DFT-PBEsol gives Pb<sub>2</sub>TiO<sub>4</sub> (I4/mmm) (cell parameters taken from Ca<sub>2</sub>TiO<sub>4</sub>) (remark: doubtful) a m<sub>e</sub>* of 0.63 m0.